DFT results

When Au (phase not stated) is measured, the work function is 5.1 eV (typical value, very clean surface). Within HISS, the (3 1 1) face of cubic Au (Im-3m) (9.3 Å film) is found to have an electron work function of 5.22 eV.
rhombohedral Ba1 Ge2 Pd1 (R-3m) was studied in MACE-MPA-0 (machine-learned potential), where its c44 equals 32.64 GPa, its isotropic Poisson ratio (VRH) equals 0.352, its longitudinal sound velocity vl (polycrystalline) equals 3.654 km/s, its polycrystalline transverse sound velocity equals 1.746 km/s and its θD^el equals 201.4 K.
Cu at the Cd position (Cu(Cd)) (site 1 of 3) in triclinic Cd3 Hg3 Mg1 S7 (P1) (1 in 6) was studied in SevenNet-l3i5 (machine-learned potential), where its substitutional energy equals 1.09 eV.
The (110) surface of Mg2Rh (I4/mmm) (6.7 Å film) was studied in v2-sregTM, where its electron work function equals 4.09 eV.